DFT results

| crystal | system | functional | remark | Bader charge on the reacting Ti atom in the transition state [e] | Bader charge on the reacting N atom in the transition state [e] | Bader charge on the reacting C atom in the transition state [e] | Bader charge on the reacting H atom in the transition state [e] |
|---|---|---|---|---|---|---|---|
| bare TiN(100) slab | reaction Si(nPr)(OMe)3 → C6H15O3Si* + H* (by C-H scission, with the H going to the surface's N; Si(nPr)(OMe)3 = trimethoxy(propyl)silane), cell footprint 1.16 nm² | r2SCAN+rVV10 | crowded by its periodic images | 1.85 | -1.71 | -0.31 | 0.33 |